1. orthorhombic strontium bismuth tantalate (space group Cmc21, #36), Li atom occupying a Bi lattice site: r²SCAN Bader charge of the Li atom (defect charge +3) 0.92 e, Bader charge of the Li atom (defect charge +2) 0.91 e, Bader charge of the Li atom (defect charge -2) 0.92 e
2. rhombohedral barium titanate, Li interstitial: r²SCAN Bader charge of the Li atom (defect charge +1) 0.87 e